DFT results

r²SCAN gives an O atom (bonded to 3 Ga; 3.13 Å from the defect) at an O vacancy holding one H (charge +1; as H on metal; the missing O was bonded to 3 Ga; nearest metals Ga at 1.7 Å, Ga at 1.8 Å, Ga at 2.2 Å, Ga at 3.5 Å and Ga at 3.5 Å) in a-Ga-Zn-O (cation ratio Ga:Zn = 5:1) (remark: such values missed their lab check; a learned potential made the glass) a NQCC C_Q for ¹⁷O of 5.72 MHz and an asymmetry ηQ of the quadrupole coupling tensor of 0.76.

transition-state theory on ωB97M(2)//ωB97M-V predicts that the gas-phase reaction AsH2(NEtMe) → AsH3 + MeN=CHMe (remark: not checked against measurements) has a base-10 logarithm of the high-pressure limiting rate constant (in s⁻¹) at 200 °C of -16.7, a base-10 logarithm of the high-pressure limiting rate constant (in s⁻¹) at 300 °C of -11.4 and a base-10 logarithm of the high-pressure limiting rate constant (in s⁻¹) at 400 °C of -7.7.

r²SCAN gives an O atom (bonded to 1 In and 3 Zn; 3.58 Å from the defect) at an O vacancy holding two H (charge +2; as one H on metal and a hydroxyl; the missing O was bonded to 1 In, 1 Ga and 2 Zn; nearest metals Ga at 1.9 Å, Zn at 2.1 Å, Zn at 2.5 Å, In at 2.6 Å and Ga at 3.5 Å) in amorphous InGaZnO4 (cooled at 3 K/ps) (remark: such values missed their lab check; a learned potential made the glass; includes a lasting rearrangement of the glass) a NQCC C_Q for ¹⁷O of -1.11 MHz and an asymmetry ηQ of the quadrupole coupling tensor of 0.77.

r2SCAN-D4//ωB97X-D3(BJ) gives the gas-phase dissociative electron attachment e⁻ + TaCl4(OSiMe3) → TaCl4⁻ + OSiMe3 (remark: not checked against measurements; a ground state's spin is unsure) a thermodynamic threshold (T = 0 K) of 3.15 eV.

r2SCAN+rVV10 predicts that the reaction SiHCl3(g) → SiHCl2* + Cl* (dissociative adsorption) at two top atoms that surface each other across a trough (bare Si and bare Si) on H-covered Si(110) surface, apart from the reacting sites (1.25 nm² surface cell) has a bond distance of the new Si-Si bond in the product state of 2.37 Å and a formed Cl-Si bond length in the final state (FS) of 2.09 Å.

B3LYP-D4/C-PCM predicts that the fourth transition state in the aqueous cleavage of the Si-N bond of Si(NH2)2(OH)-N(SiH3)2 (a cluster model of silicon nitride) by HF (3 further explicit waters, etchant at 1 mol/L, associative path; at this point: H transfer) has an interatomic distance r(Si-N) for the bond to the departing group of 1.950 Å and a magnitude of the imaginary frequency ν‡ of 353 cm⁻¹.

r2SCAN+rVV10 predicts that a shorted capacitor of polar (Pca21) Hf0.5Zr0.5O2 (001) between IrAl(110) electrodes (8 cation planes thick, ordered alloy, CsCl-type IrAl strained to fit the film, abrupt single-domain model, polarization counted from cubic fluorite, at the interface that the polarization points toward) (remark: not checked against measurements) has a distance along the interface normal from the film's last cations to the 1st electrode layer of 2.55 Å, a buckling of the first electrode layer of 0.53 Å, a Bader charge per unit area of the electrode half nearer the interface of -0.84 e/nm², an average atoms-in-molecules (AIM) charge q(O) of the film's outermost oxygen of -1.34 e and a signed distance from the film's outermost cation plane to its outermost oxygen atom (outward positive) of 0.64 Å.

PBEsol ΔSCF on r2SCAN+rVV10 geometries gives a surface Ni atom (bonded to 5 Si, and to In of the adsorbate; 0.1 Å below the adsorbate-free surface's top heavy atom) beside intact adsorbed InMe3 on pristine (010) facet of Pnma NiSi (smallest lattice constant b) (surface concentration Γ = 0.89 nm⁻²) (remark: its lab check passed, but had no case like this; the thin slab distorts; the surface is metastable, as it has a lower form; partly dissociated, with a bond stretched by over 18%; at best metastable, as a reacted form is lower) a ΔEB(Ni 2p3/2) relative to the substrate line of -0.54 eV.